Computed values

Formula  Symmetry  Functional  NbAgCo4–NbAgNi4 mixing energy (F-43m endmembers as reference) [meV/atom]  Poisson's ratio (Hill)  Longitudinal wave velocity of the polycrystalline aggregate [km/s]  Transverse wave speed c_T in a polycrystalline solid [km/s]  Debye temperature from elastic constants [K]
intermetallic NbAgCo2Ni2  #44  GGA-PBEsol  12.86  0.292  6.075  3.293  475.2